* amorphous InGaZnO$_{4}$ cooled from the melt at 270 K/ps, Ga atom (bonded to 4 O; 3.82 Å from the defect) at an O vacancy (charge +2; the missing O was bonded to 2 In and 1 Ga; nearest metals In at 2.6 Å, In at 2.6 Å, Zn at 2.8 Å, In at 2.9 Å and Ga at 3.1 Å): HSE06 on r2SCAN geometries (remark: such values missed their lab check; a learned potential made the glass) C_Q(⁷¹Ga) 18.9 MHz